Compound & Symmetry & Case & observed & Functional & Remark & Result \\
\hline
orthorhombic AlMnBa$_2$S$_5$ & Cmc2$_1$ & - & - & r2SCAN+rVV10 & has imaginary modes & most imaginary phonon frequency -126 cm-1 \\
tetragonal Mn$_3$B$_2$ & P4/mbm & - & - & DFT-PBEsol & - & electron phonon coupling lambda (carriers by spin, minority) 0.47; transport electron phonon coupling (carriers by spin, minority) 0.47 \\
Al3AsTe3 & Cm & electrons & - & r2SCAN+SOC & The undoped crystal's own electrons and holes change the coefficient by 10 μV/K or more up to 10¹⁸ per cm³ at 900 K, and the second set's often at heavier doping and lower temperature too. Those values hang on the gap, and on giving electrons and holes the same relaxation time. r2SCAN usually makes a gap too narrow. HSE06 gives these bands a gap of 1.13 eV & Seebeck coefficient at 300 K (doping 1e+18 per cm³) -470 μV/K; Seebeck coefficient at 300 K (doping 1e+19 per cm³) -276 μV/K; Seebeck coefficient at 300 K (doping 1e+20 per cm³) -113 μV/K; Seebeck coefficient at 300 K (doping 1e+21 per cm³) -38 μV/K \\
WNiP2 & P63/mmc & - & - & DFT-r2SCAN & - & highest mode slope 3.0 cm-1/GPa; highest mode Gruneisen parameter 1.57; least Gruneisen parameter of modes from 50 cm-1 1.41; bulk modulus 204 GPa \\
monoclinic Ti$_4$Y$_2$O$_{11}$ & C2/c & - & - & DFT-r2SCAN & - & mean phonon frequency (Y) 165 cm-1; mean phonon frequency (Ti) 326 cm-1; mean phonon frequency (O) 439 cm-1 \\
monoclinic AlBiS$_3$ & P2$_1$/c & at 600 K & - & r2SCAN+rVV10 & - & lattice thermal conductivity 0.98 W/(m K); isotopically pure lattice thermal conductivity 0.99 W/(m K); lattice thermal conductivity in 100 nm grains 0.82 W/(m K); lattice thermal diffusivity 0.58 mm²/s; isochoric heat capacity 1.70 MJ/(m³ K); heat capacity weighted anharmonic linewidth percent of frequency 5.7 \\
trigonal ScYCF$_2$ & P3m1 & - & - & DFT-r2SCAN & - & electron Frohlich coupling 1.56; electron polaron binding 102 meV; electron polaron mass 0.90 m_e; mean longitudinal polar phonon 64 meV \\
monoclinic NbYO$_4$ & - & - & - & DFT-r2SCAN & - & isochoric specific heat at 298 K 0.460 J/(g K) \\
wurtzite CdSe & - & - & refractive index = 2.5502 (hexagonal, single crystal, at 1000 nm, in the basal plane, 298 K), refractive index = 2.542 (wurtzite, single crystal, at 1150 nm, along c) & DFT-r2SCAN & - & refractive indices for light polarised (across c) 2.517; refractive indices for light polarised (along c) 2.536 \\
monoclinic Nd$_4$N$_2$Se$_3$ & C2/c & at 300 K & - & DFT-r2SCAN & - & frequency below which heat is carried (50%) 44 cm-1; frequency below which heat is carried (90%) 157 cm-1 \\
SrAgTeF & P4/nmm & - & - & DFT-HSE06 & - & electronic permittivity 5.50; refractive index 2.35; birefringence 0.277; reflectance below the gap 0.162; electronic polarisability 13.0 Å³ per formula unit \\
monoclinic FePSe & P2$_1$/c & - & density = 6.2 g/cm³ (arsenopyrite type, 298 K, X-ray density) & DFT-r2SCAN & - & energy above hull 124 meV/atom; cohesive energy 3.79 eV/atom; density 6.36 g/cm³ \\
monoclinic GeTeSe & P2$_1$/m & at 300 K & - & r2SCAN+rVV10 & - & median speed (heat carriers along the best direction) 1.4 km/s; median lifetime (heat carriers along the best direction) 6.7 ps \\
triclinic Ge$_2$WF$_8$ & P-1 & - & - & r2SCAN+U+rVV10 and HSE06 & - & electronic permittivity 2.69; refractive index 1.64; birefringence 0.116; reflectance below the gap 0.059; electronic polarisability 14.0 Å³ per formula unit; highest polar longitudinal frequency 644 cm-1 \\
tetragonal SrLi$_4$N$_2$ & I4$_1$/amd & - & - & DFT-HSE06 & - & electronic permittivity 5.12; refractive index 2.26; birefringence 0.111; reflectance below the gap 0.150; electronic polarisability 13.4 Å³ per formula unit \\
monoclinic ScNiSr$_3$O$_6$ & C2/c & - & - & r2SCAN+U & - & rms displacement at 298 K (Sr, a) 0.074 Å; rms displacement at 298 K (Sr, b) 0.073 Å; rms displacement at 298 K (Sr, c) 0.072 Å; rms displacement at 298 K (Ni, a) 0.056 Å; rms displacement at 298 K (Ni, b) 0.061 Å; rms displacement at 298 K (Ni, c) 0.062 Å \\
ZnSe & Fm-3m & holes & - & r2SCAN+SOC & The undoped crystal's own electrons and holes change the coefficient by 10 μV/K or more up to 10²¹ per cm³ at 300 K, up to 10²¹ at 600 K and up to 10²¹ at 900 K, and the second set's often at heavier doping and lower temperature too. Those values hang on the overlap, and on giving electrons and holes the same relaxation time. r2SCAN can close a real gap. HSE06 gives these bands no gap & Seebeck coefficient at 300 K (doping 1e+18 per cm³) 41 μV/K; Seebeck coefficient at 300 K (doping 1e+19 per cm³) 41 μV/K; Seebeck coefficient at 300 K (doping 1e+20 per cm³) 43 μV/K; Seebeck coefficient at 300 K (doping 1e+21 per cm³) 50 μV/K \\
triclinic Ti$_3$ZrCa$_4$Si$_4$O$_{20}$ & P-1 & - & - & DFT-r2SCAN & - & nearest neighbours (Si–O) 1.63 Å; nearest neighbours (Ti–O) 1.84 Å; nearest neighbours (Zr–O) 2.03 Å; nearest neighbours (Ca–O) 2.25 Å \\
monoclinic MnZnF$_4$ & P2$_1$/c & at 300 K & - & r2SCAN+U & - & lattice thermal conductivity within one 100 nm grain (a) 4.4 W/(m K); lattice thermal conductivity within one 100 nm grain (b) 4.1 W/(m K); lattice thermal conductivity within one 100 nm grain (c) 4.5 W/(m K) \\
tetragonal YB$_4$ & P4/mbm & - & - & HSE06+SOC & - & undoped Seebeck coefficient with scattering by density of states (300 K) 3 μV/K; undoped Seebeck coefficient with scattering by density of states (600 K) 0 μV/K; undoped Seebeck coefficient with scattering by density of states (900 K) -5 μV/K \\
MoO5U & No. 54 & - & - & r2SCAN+U & without LO-TO splitting & highest zone-center phonon 910 cm-1 \\
tetragonal SnCd$_2$SiP$_4$ & I-4 & - & - & DFT-r2SCAN & - & vibrational free energy (50 K) 42 meV/atom; vibrational free energy (100 K) 39 meV/atom; vibrational free energy (200 K) 22 meV/atom; vibrational free energy (298 K) -4 meV/atom; vibrational free energy (600 K) -125 meV/atom; vibrational free energy (1000 K) -343 meV/atom \\
spinel Sc$_2$MnSe$_4$ & - & - & - & DFT-r2SCAN & - & mean phonon frequency (Mn) 158 cm-1; mean phonon frequency (Sc) 196 cm-1; mean phonon frequency (Se) 140 cm-1 \\
Ca2GeP2 & Cmc21 & - & - & DFT-r2SCAN & - & electron Frohlich coupling 0.530; electron polaron binding 17 meV; electron polaron mass 0.35 m_e; hole Frohlich coupling 0.450; hole polaron binding 15 meV; hole polaron mass 0.30 m_e \\